PET-OMAD-S (machine-learned potential) predicts that 4H-SiC (relaxed from P63mc) has an energy relative to the R3m structure of 0.43 meV/atom.